First-principles data

| Formula | Case | Method | Remark | Result |
|---|---|---|---|---|
| the reaction CH3NCH(O)O* → CH3N* + HCOO* on Cu(111) | - | optB88-vdW//rev-vdW-DF2 | not checked against measurements | reaction energy with each species adsorbed separately -1.14 eV |
| amorphous SiO2 with 4.1 OH per 100 Å² of surface | reaction O-H* + HfCp(NMe2)3 → O-Hf(C5H5)(NMe2)2* + HNMe2 (HfCp(NMe2)3 = (cyclopentadienyl)tris(dimethylamido)hafnium) at a full inhibitor layer of benzotriazole (bound by benzotriazole + OH* → C6H4N3* + H2O; 2.1 per nm²), less one molecule per cell,, surface cell area 1.45 nm² | rev-vdW-DF2//r2SCAN+rVV10 | not checked against measurements; one patch of a glass that a learned potential made; the reference layer relaxed to a lower form; the slab has a lower form | reaction energy before product desorption, relative to the separated reactants -1.41 eV; reaction energy from the separated reactants to the separated products -1.26 eV |
| amorphous HfO2 with 6.7 OH per 100 Å² of surface | reaction O-H* + SiMe3(NMe2) → O-SiMe3* + HNMe2 (SiMe3(NMe2) = (dimethylamino)trimethylsilane), surface cell area 1.19 nm² | optB88-vdW//r2SCAN+rVV10 | not checked against measurements; one patch of a glass that a learned potential made; other bonds change too | reaction energy from the separated reactants to the separated products -0.53 eV; E_des of the gaseous product 0.68 eV |
| elementary step *WCl5 + *AlH3 → *AlH3Cl + *WCl4 on the W(110) surface | - | r2SCAN+rVV10//rev-vdW-DF2 | this method puts whole depositions too far uphill | reaction energy with each species adsorbed separately -0.93 eV |